Q: What does HSE06 ΔSCF on r²SCAN+rVV10 geometries give for an O atom (bonded to C, and to Ti of the surface) of intact adsorbed MeCHO on hydroxylated anatase TiO2(001) surface (4.7 terminal OH/nm²) (surface coverage 0.78 nm⁻²) (remark: not checked against measurements; the real surface's full reconstruction is left out; at best metastable, as a reacted form is lower; less sure, as electrons probably drifted into a level that the hole pulls down)?
A: The core-level O 1s binding-energy shift (relative to O bonded to C in gaseous MeCHO) is -0.03 eV.